Simulation summary

α-cristobalite SiO2(101) with 4.9 single silanols per nm², band of the Si-O stretch of OH bonded to Si (mixed with the bend of OH bonded to Si; antisymmetric Si-O stretch of OH bonded to Si; 5 modes per cell) at the reacting site before the step Si-O-H* + HfCl4 → Si-O-HfCl3* + HCl (earlier: SiCl4 binds at O-H and loses Cl as HCl, then H2O replaces the grafted group's Cl with OH, releasing HCl (three times)), 1.6 nm² cell by PBEsol (remark: such values missed their lab check in r2SCAN+rVV10) => harmonic freq. (intensity-weighted avg.) 899 cm^-1
amorphous InGaZnO4 slab bearing 6.9 OH per square nanometer of surface, band of the bend of OH bonded to two Zn (mixed with the twist of SiH2 bonded to two O; torsion of OH bonded to Si; the higher in wavenumber of 2 such; one mode per cell) at the reacting site after the step O-SiH2(NEt2)* + H2O → O-SiH2(OH)* + HNEt2 (earlier: SiH2(NEt2)2 binds at O-H and loses NEt2 as HNEt2), A_cell = 1.2 nm² by r²SCAN+rVV10 (remark: such values missed their lab check in r2SCAN+rVV10; one small patch, and a learned potential made the glass; the product may have lower forms) => ω_harm 798 cm^-1, ν̃_harm with H replaced by ²H 585 cm^-1
clean (110) surface of molybdenum, band of the symmetric C-H stretch of CH3 bonded to In (one mode per cell) at the reacting site after the step InMe3 → InMe2* + Me*, A_cell = 1.1 nm² by PBEsol (remark: such values missed their lab check in r2SCAN+rVV10; the product may have lower forms) => ω_harm 2966 cm^-1
otherwise hydrogen-terminated Si(110) surface, band of the Ge-H stretch of GeH3 bonded to Si (4 modes per cell) at the reacting site after the step Ge2H6(g) → GeH3* + GeH3* (at two top atoms that face each other across a trough (bare Si and bare Si)), A_cell = 1.3 nm² by PBEsol (remark: the product may have lower forms) => harmonic freq. (intensity-weighted avg.) 2066 cm^-1